Q: What does r2SCAN give for Pd8Sb (space group I4/mmm, #139)?
A: The computed band gap is 0.00 eV.

Task: estimate the HSE06 result for Al11In6Sc4Mn3O36 (space group P321, #150).
Answer: computed band gap 2.77 eV